formula	space group	system	theory	result
ordered Mg₂Sn₀.₅Si₀.₅O₄	P3m1, trigonal	+0.5% uniaxial strain along [0001]	PBEsol	lattice parameter a 6.016 angstrom; c-axis length 5.050 angstrom; density ρ 3.903 g/cm3; mean NN distance 1.865 angstrom; distance from silicon to the closest atom in its first coordination shell 1.656 angstrom; largest Si–ligand distance in the first coordination shell 1.665 angstrom
ordered Sn₀.₅Si₀.₅O₂	Cmmm, orthorhombic	+6.75% shear strain between [100] and [010]	PET-OMat-S (machine-learned potential)	min. optical phonon freq. at Γ (imag. as negative) 158.1 cm-1
ordered AlP₀.₅As₀.₅	Pm, monoclinic	-0.8% uniaxial strain along [010]	PBE	min. optical phonon freq. at Γ (imag. as negative) 71.73 cm-1; orientationally averaged electronic relative permittivity ε_r,∞ 8.784; static refractive index n(0) averaged over directions 2.964
AlB₃N₄	Imm2, orthorhombic	at 1.5 GPa	PBE+D3(BJ)	largest Al–ligand distance in the first coordination shell 1.696 angstrom; volumetric strain -3.952 %